Computed values

LDA run on hexagonal AgLa2C3O9F (P-6m2) finished: calculated smallest direct gap = 2.872 eV